First-principles data

| Crystal | Symmetry | System | Theory | net atomic charge of Sb from Bader analysis, defect charge state 0 [e] |
|---|---|---|---|---|
| luzonite Ga$_3$AlAs$_4$ | No. 215 | Sb-for-As substitution (SbAs), an ordered alloy | r2SCAN meta-GGA | -0.79 |